Calculated properties

Within HSE06, orthorhombic PtCs2Te2 (Immm, No. 71) is found to have a calculated direct gap E_g^dir of 2.33 eV. Within r2SCAN, rhombohedral yttrium formate (R3m, No. 160) is found to have a density ρ of 3.03 g/cc, a decomposition energy (negative if stable) of 123 meV per atom and a cohesion energy of 5.47 eV/atom.